At the HSE06 ΔSCF on r2SCAN geometries level, Hf on Al's site next to Si on Al's site in α-Al2O3 (space group R-3c) (charge -2, atom: Al with 3 O at 1.79 Å, 2.4 Å from the defect) (remark: such values missed their lab check, which had only other elements) shows a core-level Al 2p binding-energy shift (relative to the perfect crystal) of -1.66 eV.
According to HSE06 ΔSCF, an Al atom (bonded to 4 O at 1.73 to 1.78 Å; 2.2 Å from the defect's centre; 2.9 Å into the amorphous Al2O3 from the interface) at an O vacancy (charge +2; 1.0 Å into the amorphous Al2O3 from the interface) in a stack of a-Al2O3/β-Ga2O3(-201) (remark: atoms' shifts narrowly missed their lab check; one small model of the interface; the glass has partly ordered; the frozen core made Al's shifts 12% off in test molecules) has a core-level Al 2p binding-energy shift (relative to the mean line inside the amorphous Al2O3 without the defect) of 0.78 eV.
According to HSE06 ΔSCF, an Al atom (bonded to 4 O at 1.70 to 1.83 Å; 2.5 Å from the defect's centre; 4.5 Å into the amorphous Al2O3 from the interface at the Ga face (0001) of Al0.25Ga0.75N) at interstitial H (charge -1; 3.4 Å into the amorphous Al2O3 from the interface at the Ga face (0001) of Al0.25Ga0.75N) in a stack of Al0.25Ga0.75N(0001) with an overlayer of Al2O3 (remark: atoms' shifts narrowly missed their lab check; one small model of the interface; the glass has partly ordered; the frozen core made Al's shifts 12% off in test molecules) has a core-level Al 2p binding-energy shift (relative to the same atom without the defect) of -0.16 eV.
At the HSE06 ΔSCF on r2SCAN geometries level, an O–O defect pair (O_As–O_As) in AlAs (charge +2, atom: Al with 2 O at 1.89 Å and 2 As at 2.58 Å, 1.9 Å from the defect) (remark: such values missed their lab check, which had only other elements; one k-point can split like atoms by about 0.3 eV) shows a core-level Al 2p binding-energy shift (relative to the perfect crystal) of 2.25 eV.
According to LAK ΔSCF on r2SCAN geometries, an Al atom (bonded to 1 Cl at 2.24 Å and 8 Ti at 2.66 to 3.20 Å; bonded to the added Cl; 0.3 Å into the electrode from the electrode's outer plane) at Cl on O's site (1.9 Å into the amorphous HfO2 from the electrode's outer plane) in a stack of Ti3AlC(001)/a-HfO2/Ti3AlC(001) stack (remark: atoms' shifts narrowly missed their lab check; one small model of the interface; the stack's own moments are left out; the frozen core made Al's shifts 12% off in test molecules) has a core-level Al 2p binding-energy shift (relative to the same atom without the defect) of -0.27 eV.
At the PBEsol ΔSCF on r2SCAN geometries level, a Sc–vacancy defect pair (Sc_Al–V_N) in AlN (charge +3, atom: Al with 4 N at 1.82 to 2.14 Å and 3 Al at 2.61 to 2.62 Å, 2.7 Å from the defect) (remark: such values missed their lab check, which had only other elements) shows a core-level Al 2p binding-energy shift (relative to the perfect crystal) of 1.68 eV.